{"compound": "V_O containing one H in a-SnO2", "system": "q = -1, d(H–Sn) = 1.72 Å, d_min(H···O) = 2.41 Å", "method": "r2SCAN meta-GGA", "remark": "a learned potential made the glass; this method's wavenumbers just missed their lab check", "highest harmonic vibrational frequency of H [cm⁻¹]": 1827, "Bader atomic charge of H [e]": -0.36}
{"compound": "V_O containing one H in amorphous Al_1Sn_2Zn_4O_x", "system": "q = +1, H–Sn = 1.83 Å, H–Zn = 2.24 Å, nearest O at 2.49 Å from H", "method": "r2SCAN meta-GGA", "remark": "a learned potential made the glass; this method's wavenumbers just missed their lab check", "highest harmonic vibrational frequency of H [cm⁻¹]": 1323, "Bader atomic charge of H [e]": -0.43}
{"compound": "interstitial H in amorphous In-Ge oxide (In:Ge = 5:1)", "system": "charge -1, with H bonded to In at 1.92 Å, In at 2.03 Å, and 2.57 Å from the nearest O", "method": "r2SCAN meta-GGA", "remark": "a learned potential made the glass; this method's wavenumbers just missed their lab check", "highest harmonic vibrational frequency of H [cm⁻¹]": 1216, "Bader atomic charge of H [e]": -0.44}
{"compound": "H interstitial in an amorphous In-Hf mixed oxide (In:Hf = 5:1 by moles of metal)", "system": "-1 charge state, H–In bond lengths 1.74 Å and 2.26 Å, shortest H···O distance 2.51 Å", "method": "r2SCAN meta-GGA", "remark": "a learned potential made the glass; this method's wavenumbers just missed their lab check", "highest harmonic vibrational frequency of H [cm⁻¹]": 1719, "Bader atomic charge of H [e]": -0.42}